Calculated properties

When CaVTeO6 in P-31c, no. 163 is calculated with r2SCAN+U, the density is 4.58 g/cm³ and the energy above competing phases is 9 meV/atom.
We ran r2SCAN+rVV10 on Ca8As5Br in I-4, no. 82 and found that its density is 3.62 g/cm³, its energy above competing phases is -12 meV/atom and its cohesive energy is 3.98 eV/atom.
We ran DFT (r2SCAN) on NiAs-type TiSb in P63/mmc, no. 194 (spin polarization neglected) and found that its density is 6.39 g/cm³, its cohesive energy is 4.18 eV/atom and its states at Fermi level is 0.829 per eV per atom.
When Sc4Os7Ge6 in Im-3m, no. 229 is calculated with DFT (r2SCAN), the density is 12.02 g/cm³, the energy above competing phases is 29 meV/atom, the cohesive energy is 6.14 eV/atom and the states at Fermi level is 0.87 per eV per atom.
We ran DFT (r2SCAN) on half-Heusler MnPtSn in F-43m and found that its density is 10.25 g/cm³, its cohesive energy is 4.61 eV/atom and its states at Fermi level is 0.56 per eV per atom.
We ran DFT (r2SCAN) on RhSn2 in I4/mcm, no. 140 and found that its density is 9.56 g/cm³, its energy above competing phases is 51 meV/atom, its cohesive energy is 4.34 eV/atom and its states at Fermi level is 0.39 per eV per atom. In the lab, RhSn2 (CoGe2 type) shows a density of 9.39 g/cm³ (low-temperature form).
When RbBaCoH6 in F-43m, no. 216 is calculated with DFT (r2SCAN), the density is 3.79 g/cm³, the energy above competing phases is -33 meV/atom and the cohesive energy is 2.83 eV/atom.
When BeB2C2 in Pmmn, no. 59 is calculated with DFT (r2SCAN), the density is 2.33 g/cm³, the energy above competing phases is 12 meV/atom and the cohesive energy is 6.43 eV/atom.
We ran DFT (r2SCAN) on Ba3Sc2O7 in I4/mmm, no. 139 and found that its density is 5.39 g/cm³, its energy above competing phases is 81 meV/atom, its cohesive energy is 5.86 eV/atom and its states at Fermi level is 0.63 per eV per atom.
When CaSn4Te5 in I4/mmm, no. 139 is calculated with r2SCAN+rVV10, the density is 6.00 g/cm³, the energy above competing phases is 10 meV/atom and the cohesive energy is 3.46 eV/atom.
We ran DFT (r2SCAN) on PaPt2Al in P63/mmc, no. 194 and found that its density is 14.23 g/cm³, its energy above competing phases is -28 meV/atom, its cohesive energy is 6.45 eV/atom and its states at Fermi level is 0.67 per eV per atom.
When TiS2 in P-3m1, no. 164 is calculated with DFT (r2SCAN), the density is 3.07 g/cm³, the energy above competing phases is -33 meV/atom and the cohesive energy is 5.03 eV/atom. Experimentally, it has a density of 3.22 g/cm³ (approximate) and a cohesive energy of 4.94 eV per atom (heats of formation).